[v2-sregTM] TiAuAl2 in P4/mmm, neutral Al vacancy, 32-atom cell: DOS within ~0.4 eV of E_F = 0.538 states/eV per atom
[HSE06] TaNb₂N₃ in Imm2, #44: DOS within ~0.4 eV of E_F = 0.036 states/eV per atom
[TASK] UAu2Sn in R-3m: DOS within ~0.4 eV of E_F = 0.796 states/eV per atom, maximum atom-resolved spin moment = 2.586 μ_B
[r2SCAN] Al2ScCd in I4/mmm: DOS within ~0.4 eV of E_F = 0.493 states/eV per atom
[PBEsol] CoNi2Au3Sn6 in C2/m: DOS within ~0.4 eV of E_F = 0.484 states/eV per atom
[HSE06] La₂RhIn₈ in P4/mmm, #123, silver substitutional on indium (site 2 of 3), Ag doping level: 6.25% (remark: doubtful: the average over energy may be far from the value at the Fermi level itself, and can even change the other way): DOS within ~0.4 eV of E_F = 0.349 states/eV per atom
[MS2] Au₄In₃Sb₃ in P3m1, #156: DOS within ~0.4 eV of E_F = 0.395 states/eV per atom
[v2-sregTM] YNiSn in P31m, neutral Ni vacancy (next to 6 Sn and 3 Y), 27-atom cell: DOS within ~0.4 eV of E_F = 0.527 states/eV per atom
[PBEsol] VNbO₄ in I4̄m2, #119, nitrogen substitutional on oxygen (next to 1 Nb and 2 V), 1/20 substitution (remark: doubtful: the average over energy may be far from the value at the Fermi level itself, and can even change the other way): DOS within ~0.4 eV of E_F = 0.394 states/eV per atom
[r2SCAN] Mn₅FeCo₆ in Cmmm, #65, neutral manganese-site vacancy (site 1 of 3), 36-atom host supercell: DOS within ~0.4 eV of E_F = 0.698 states/eV per atom, near-E_F spin polarization = 27.68 %, net spin magnetization integrated over the cell = 81.53 μ_B, maximum atom-resolved spin moment = 3.292 μ_B
[r2SCAN] Zr6IrSn2 in P-62m, Ga substituting for Sn, 1 in 6: DOS within ~0.4 eV of E_F = 0.934 states/eV per atom
[BLYP] YCu3Al2 in P6/mmm, neutral Y interstitial, 54-atom cell: DOS within ~0.4 eV of E_F = 0.490 states/eV per atom
[r2SCAN] L12 TaRh₃, tungsten substitutional on rhodium, 1/24 substitution: DOS within ~0.4 eV of E_F = 0.565 states/eV per atom
[r²SCAN+rVV10] Ta6FeRu in C2/m: DOS within ~0.4 eV of E_F = 0.629 states/eV per atom
[r2SCAN] Sc3Pd2Zn7 in C2/m, Cd substituting for Pd, 1 in 6: DOS within ~0.4 eV of E_F = 0.661 states/eV per atom
[r2SCAN] Ba₃YFe₂O₉ in P3̄m1, #164, neutral barium-site vacancy (site 1 of 2), 30-atom host supercell: DOS within ~0.4 eV of E_F = 0.205 states/eV per atom, near-E_F spin polarization = -2.39 %, net spin magnetization integrated over the cell = 13.62 μ_B, maximum atom-resolved spin moment = 2.856 μ_B